According to DFT (r2SCAN), Sr2Au in Pnnm has an Au quadrupolar coupling constant C_Q (absolute value) of 47.3 MHz and a highest ν_NQR(Au) of 23.7 MHz.

At the DFT (r2SCAN) level, La2NiAu in Pmn2_1 shows an Au quadrupolar coupling constant C_Q (absolute value) of 303 MHz and a highest ν_NQR(Au) of 156 MHz.

According to DFT (r2SCAN), Mg3IrSn3 in P63/mmc has an Ir quadrupolar coupling constant C_Q (absolute value) of 109 MHz and a highest ν_NQR(Ir) of 54.3 MHz.

According to DFT (r2SCAN), MnIr2Ga8 in C2/m has an Ir quadrupolar coupling constant C_Q (absolute value) of 255 MHz and a highest ν_NQR(Ir) of 136 MHz.

According to DFT (r2SCAN), La4RuAu in C2/c has an Au quadrupolar coupling constant C_Q (absolute value) of 257 MHz and a highest ν_NQR(Au) of 136 MHz.

At the DFT (r2SCAN) level, Ir2HfIn in I4/mmm shows a Hf quadrupolar coupling constant C_Q (absolute value) of 410 MHz and a highest ν_NQR(Hf) of 87.8 MHz.

According to DFT (r2SCAN), Mg2Pt5Au in Pbam has an Au quadrupolar coupling constant C_Q (absolute value) of 164 MHz and a highest ν_NQR(Au) of 82.1 MHz.

At the DFT (r2SCAN) level, Sr2Au2Al3 in C2/m shows an Au quadrupolar coupling constant C_Q (absolute value) of 173 MHz and a highest ν_NQR(Au) of 94.4 MHz.